First-principles data

N5Nb3Ti2 in #166 (ε_biax = +0.5% in the (11-20) plane) was studied in GGA-PBE, where its calculated E_gap equals 0.00 eV.